Computed values

## ordered SnSe$_{0.5}$S$_{1.5}$ (Cm), at T = 300 K
r2SCAN+rVV10 results
frequency ω at which the normalized cumulative κ$_{L}$ reaches 50%: 48 cm-1
frequency ω at which the normalized cumulative κ$_{L}$ reaches 90%: 111 cm-1

## Ba$_{2}$Fe$_{2}$OSe$_{2}$F$_{2}$ (I4/mmm), at T = 300 K
r²SCAN results
frequency ω at which the normalized cumulative κ$_{L}$ reaches 50%: 64 cm-1
frequency ω at which the normalized cumulative κ$_{L}$ reaches 90%: 195 cm-1

## γ-lithium beryllium silicate, at T = 600 K
r²SCAN results
frequency ω at which the normalized cumulative κ$_{L}$ reaches 50%: 92 cm-1
frequency ω at which the normalized cumulative κ$_{L}$ reaches 90%: 269 cm-1

## CaTe$_{3}$O$_{8}$ (C2/c), at T = 300 K
r²SCAN results
frequency ω at which the normalized cumulative κ$_{L}$ reaches 50%: 53 cm-1
frequency ω at which the normalized cumulative κ$_{L}$ reaches 90%: 184 cm-1

## BaCuTe$_{2}$O$_{7}$ (Ama2), at T = 300 K
r²SCAN results
frequency ω at which the normalized cumulative κ$_{L}$ reaches 50%: 54 cm-1
frequency ω at which the normalized cumulative κ$_{L}$ reaches 90%: 202 cm-1

## AgGeTeO$_{6}$ (C2/c), at T = 300 K
r²SCAN results
frequency ω at which the normalized cumulative κ$_{L}$ reaches 50%: 65 cm-1
frequency ω at which the normalized cumulative κ$_{L}$ reaches 90%: 181 cm-1

## tetragonal tantalum (P$\bar{4}$2$_{1}$m), at T = 600 K
r²SCAN results
frequency ω at which the normalized cumulative κ$_{L}$ reaches 50%: 55 cm-1
frequency ω at which the normalized cumulative κ$_{L}$ reaches 90%: 135 cm-1

## Ba3Si4P6 (P21/m), at 300 K
r²SCAN results
frequency ω at which the normalized cumulative κ$_{L}$ reaches 50%: 44 cm-1
frequency ω at which the normalized cumulative κ$_{L}$ reaches 90%: 337 cm-1

## La2WO6 (P212121), at 600 K
r²SCAN results
frequency ω at which the normalized cumulative κ$_{L}$ reaches 50%: 41 cm-1
frequency ω at which the normalized cumulative κ$_{L}$ reaches 90%: 117 cm-1

## MgMnTeO$_{6}$ (P$\bar{3}$1c), at T = 300 K
r2SCAN+U results
frequency ω at which the normalized cumulative κ$_{L}$ reaches 50%: 94 cm-1
frequency ω at which the normalized cumulative κ$_{L}$ reaches 90%: 187 cm-1

## GaCrS$_{3}$ (C2/c), at T = 300 K
r²SCAN results
frequency ω at which the normalized cumulative κ$_{L}$ reaches 50%: 48 cm-1
frequency ω at which the normalized cumulative κ$_{L}$ reaches 90%: 98 cm-1

## SrGe$_{2}$P$_{2}$ (R$\bar{3}$m), at T = 600 K
r2SCAN+rVV10 results
frequency ω at which the normalized cumulative κ$_{L}$ reaches 50%: 73 cm-1
frequency ω at which the normalized cumulative κ$_{L}$ reaches 90%: 122 cm-1

## SrMgP$_{3}$O$_{2}$N$_{5}$ (P2$_{1}$/c), at T = 300 K
r²SCAN results
frequency ω at which the normalized cumulative κ$_{L}$ reaches 50%: 60 cm-1
frequency ω at which the normalized cumulative κ$_{L}$ reaches 90%: 273 cm-1

## MgGaAlTe$_{3}$Se (P1), at T = 600 K
r2SCAN+rVV10 results
frequency ω at which the normalized cumulative κ$_{L}$ reaches 50%: 33 cm-1
frequency ω at which the normalized cumulative κ$_{L}$ reaches 90%: 73 cm-1

## Ca$_{3}$RuO$_{6}$ (P2$_{1}$/c), at T = 600 K
r²SCAN results
frequency ω at which the normalized cumulative κ$_{L}$ reaches 50%: 65 cm-1
frequency ω at which the normalized cumulative κ$_{L}$ reaches 90%: 273 cm-1

## Ca$_{3}$MoN$_{4}$ (Pmn2$_{1}$), at T = 300 K
r²SCAN results
frequency ω at which the normalized cumulative κ$_{L}$ reaches 50%: 66 cm-1
frequency ω at which the normalized cumulative κ$_{L}$ reaches 90%: 163 cm-1